Calculated properties

TiSi2(001) (Strukturbericht C54, clean surface), C atom (in C9H17N2Zr; bonded to 3 H and N; one of 4 alike) of reacted ZrCp(NMe2)3 (split into C9H17N2Zr (on Si and Ti) and C2H6N (on Ti)), adsorbed at a surface density of 0.64 × 10¹⁴ per cm²; r2SCAN ΔSCF on r2SCAN+rVV10 geometries (remark: not checked against measurements; the thin slab distorts; the surface is metastable, as it has a lower form; other products may be lower); C 1s binding energy plus the adsorbate-free surface's work function, minus the 1s binding energy of C bonded to 3 H and N in gas-phase ZrCp(NMe2)3: -1.51 eV; initial-state part of the C 1s shift (relative to C bonded to 3 H and N in gaseous ZrCp(NMe2)3, after adding the adsorbate-free surface's work function): 0.50 eV; final-state (screening) part of the C 1s shift (relative to C bonded to 3 H and N in gaseous ZrCp(NMe2)3, after adding the adsorbate-free surface's work function): -2.01 eV